We ran PBE on ordered Al0.5In0.5N (space group Cm) and found that its lattice constant a is 12.23 Å, its lattice constant b is 3.332 Å, its lattice constant c is 5.822 Å, its density is 5.372 g/cm³, its mean distance to the nearest neighbour is 1.974 Å and its β of the conventional cell is 117.7 °.

We ran PBEsol on lanthanum on the barium site (La_Ba) in barium titanium oxide (space group Pm) (on 1 of 6 sublattice sites) and found that its lattice constant a is 3.970 Å, its lattice constant b is 3.969 Å, its lattice constant c is 3.971 Å, its mean distance from the doped site to its 12 nearest neighbours is 2.736 Å and its change in volume per atom is -2.607 %.